Computed values

| Crystal | Symmetry | Theory | Remark | Result |
|---|---|---|---|---|
| YI | R-3m | r²SCAN+rVV10 | the magnetic order is undecided | largest atomic magnetic moment 0.32 Bohr magnetons; magnetization 0.14 T; magnitude of the spin polarization at the Fermi level 74 %; energy gain of the FM state over the most stable alternative spin configuration 2 meV per magnetic atom |
| Li2AgSb | F-43m, no. 216 | DFT-HSE06 | - | calculated band gap 0.84 eV |
| BaMgSnS4 | I-4, no. 82 | vdW-DF-cx | - | average volume per atom 27.1 Å³ per atom |
| MgIn2S4 | Imma, no. 74 | G0W0 with spin-orbit coupling | - | calculated band gap 2.36 eV |